Q: What does r2SCAN+rVV10 give for SrEr2Se4 [Pnma] (remark: 4f levels left out)?
A: The hull distance is 0.0 meV per atom and the mass per unit volume is 6.53 g/cc.
Experimentally, it has a density of 6.44 g/cm³ (CaFe2O4 type, X-ray density).